| Compound | System | Theory | Remark | ETS − EIS, with the adsorbed reactant as initial state [eV] |
|---|---|---|---|---|
| the reaction HCOOH* → COOH* + H* on Ru(0001) precovered with 3.1 Me-amd per nm² | 1.59 nm² cell, Me-amd: N,N'-dimethylacetamidinate | RPBE//rev-vdW-DF2 | the reactant is unbound in this method, so this means little | 0.85 |
| elementary step (CH₃)₃CNH₂* → CH₃C(CH₂)(CH₃)NH₂* + H* on EtCp-covered Rh(111) (1.9 EtCp nm⁻²) | slab cell with a surface area of 1.57 nm² | optB88-vdW//rev-vdW-DF2 | the same calculation in rev-vdW-DF2 missed its lab check on clean surfaces' barriers | 0.96 |
| *MoO₂I → *MoOI + *O on Mo(110) predosed with oxygen to 6.2 atoms nm⁻² | slab cell with a surface area of 1.12 nm² | optB88-vdW//rev-vdW-DF2 | the same calculation in rev-vdW-DF2 missed its lab check on clean surfaces' barriers; the layer rearranges into a higher form than its reference, and a lower one may exist | 0.44 |
| reaction Ir(C2H4)(Cp)* → Ir(Cp)* + C2H4* on Ir(100) | - | rev-vdW-DF2 | this method missed its lab check; an adsorbate's ring lies on the surface, and has nearly left its metal; close to its periodic image, so may depend on the cell's size | 1.00 |